AsI₃ (space group R3̄), at 1.5 GPa by r²SCAN -> mean electron mass 0.46 electron masses
GaAlS₃ (space group Pmn2₁) by GGA-PBE -> mean electron mass 0.31 electron masses